DFT results

crystal  system  method  remark  lower limit of log_10[R_uptake(Co(0001))/R_uptake(SiO2)] at 250 °C  lower limit of log_10[R_uptake(Co(0001))/R_uptake(SiO2)] at 400 °C  lower limit of log_10[R_uptake(Co(0001))/R_uptake(SiO2)] at 550 °C  log10(uptake rate on Co(0001) / uptake rate on SiO2) at 250 °C, upper limit  log10(uptake rate on Co(0001) / uptake rate on SiO2) at 400 °C, upper limit  log10(uptake rate on Co(0001) / uptake rate on SiO2) at 550 °C, upper limit
clean Co(0001) surface versus an a-SiO2 surface with 4.1 OH groups per nm²  initial uptake of MoCl5 after the inhibitor 3-hexyne (100 Pa; a full layer wherever it stays), precursor at 10 Pa  transition-state theory on optB88-vdW//r2SCAN+rVV10 (no better than guessing on published processes)  r2SCAN+rVV10 missed its lab check on sticking probabilities; first steps on ideal surfaces, not a film's selectivity; one patch of a glass that a learned potential made; the limits are for a further step that takes 1 s or no time; the slab has a lower form; this approach missed its lab check on selectivity; uptake on Co(0001) is rough; uptake on SiO2 may be too low  -3.4  -6.3  -7.7  0.0  0.4  1.0